r2SCAN predicts that La2MgO2Se2 in P-4m2 (at 600 K) has a median speed (heat carriers along the worst direction) of 1.9 km/s and a median lifetime (heat carriers along the worst direction) of 19 ps. r2SCAN predicts that LaMnSbO in P4/nmm, no. 129 (at T = 300 K) has a median speed (heat carriers along the worst direction) of 1.8 km/s and a median lifetime (heat carriers along the worst direction) of 43 ps. r2SCAN gives MgSiTeO6 in P-31c, no. 163 (at T = 300 K) a median speed (heat carriers along the best direction) of 3.8 km/s and a median lifetime (heat carriers along the best direction) of 11 ps. r2SCAN gives Pr2SnS5 in Pbam, no. 55 (at T = 300 K) a median speed (heat carriers along the best direction) of 2.1 km/s and a median lifetime (heat carriers along the best direction) of 4.4 ps. r2SCAN gives AuCrSe4 in P2/m, no. 10 (at T = 600 K) a median speed (heat carriers along the worst direction) of 1.1 km/s and a median lifetime (heat carriers along the worst direction) of 24 ps. r2SCAN+rVV10 predicts that ZrTeS2 in P21/m, no. 11 (at T = 600 K) has a median speed (heat carriers along the worst direction) of 1.6 km/s and a median lifetime (heat carriers along the worst direction) of 39 ps. r2SCAN+rVV10 gives BaMg2Sb2 in I4/mmm, no. 139 (at T = 300 K) a median speed (heat carriers along the worst direction) of 1.5 km/s and a median lifetime (heat carriers along the worst direction) of 11 ps. r2SCAN gives Ag2CdO4 in I41/amd, no. 141 (at T = 600 K) a median speed (heat carriers along the best direction) of 3.4 km/s and a median lifetime (heat carriers along the best direction) of 2.5 ps. r2SCAN predicts that Ti2O(PO4)2 in C2/m, no. 12 (at T = 300 K) has a median speed (heat carriers along the worst direction) of 2.3 km/s and a median lifetime (heat carriers along the worst direction) of 6.2 ps. r2SCAN+rVV10 predicts that ZrGeTe4 in Cmc21, no. 36 (at T = 300 K) has a median speed (heat carriers along the best direction) of 1.4 km/s and a median lifetime (heat carriers along the best direction) of 27 ps. r2SCAN gives Ti2Sn in P63/mmc (at 600 K) a median speed (heat carriers along the worst direction) of 2.1 km/s and a median lifetime (heat carriers along the worst direction) of 8.4 ps. r2SCAN+rVV10 predicts that RbDy2Cl7 in Pnma, no. 62 (at T = 300 K) has a median speed (heat carriers along the worst direction) of 1.2 km/s and a median lifetime (heat carriers along the worst direction) of 7.6 ps. r2SCAN+rVV10 predicts that HfTiS4 in C2/m (at 300 K) has a median speed (heat carriers along the worst direction) of 1.7 km/s and a median lifetime (heat carriers along the worst direction) of 42 ps. r2SCAN predicts that barium bismuth oxyborate (BaBiBO4) in P21/m, no. 11 (at T = 600 K) has a median speed (heat carriers along the worst direction) of 1.0 km/s and a median lifetime (heat carriers along the worst direction) of 3.0 ps. r2SCAN predicts that Ca2BN2H in Pnma, no. 62 (at T = 600 K) has a median speed (heat carriers along the worst direction) of 2.0 km/s and a median lifetime (heat carriers along the worst direction) of 2.1 ps. r2SCAN+rVV10 gives K2MnS2 in Ibam, no. 72 (at T = 300 K) a median speed (heat carriers along the best direction) of 1.9 km/s and a median lifetime (heat carriers along the best direction) of 4.5 ps.